DFT results

Calculations on a pair made of a lattice vacancy and tin at a substitutional site in cubic diamond (carbon) (charge 0, spin 1, about D3d symmetry, nucleus: C with 4 C at 1.52 to 1.55 Å, 2.4 Å from the atom with the most spin, mean of 12 alike) with hybrid DFT (HSE06) yield an isotropic ¹³C hyperfine coupling a of 4.74 MHz, an axial ¹³C hyperfine coupling b (A∥ = a + 2b) of 1.18 MHz, a net spin on the atom (in its Voronoi cell) of 0.015 electrons, a net s spin on the atom (in its PAW sphere) of 0.002 electrons and a net p spin on the atom (in its PAW sphere) of 0.011 electrons.

Calculations on a pair made of a native carbon interstitial and sulfur at the carbon position in 4H-silicon carbide in P6₃mc, #186 (4H polytype, charge +1, spin 1/2, on the hexagonal site of C, about C1 symmetry, nucleus: C with 4 Si at 1.86 to 1.89 Å, 2.91 Å from the atom with the most spin) with hybrid DFT (HSE06) yield an isotropic ¹³C hyperfine coupling a of 22.3 MHz, an axial ¹³C hyperfine coupling b (A∥ = a + 2b) of 2.66 MHz, a net spin on the atom (in its Voronoi cell) of 0.025 electrons, a net s spin on the atom (in its PAW sphere) of 0.003 electrons and a net p spin on the atom (in its PAW sphere) of 0.013 electrons.